Computed values

When the gas-phase dissociation RhCp(PMe3)⁺ → Rh(PMe3)⁺ + Cp is calculated with ωB97M-V//ωB97X-D3(BJ) (remark: not checked against measurements), the dissociation energy at 0 K is 3.32 eV.